Calculations on the (103) surface of YNi2Si2 [I4/mmm, tetragonal] with RPBE yield a RPBE adsorption energy of H of -0.27 eV, a RPBE adsorption energy of N of -0.72 eV and a RPBE adsorption energy of H relative to that of N of 0.45 eV.
With RPBE, we obtain for the (001) surface of Ba5Ta4O14 [C2/m, monoclinic] a RPBE adsorption energy of H of -0.39 eV.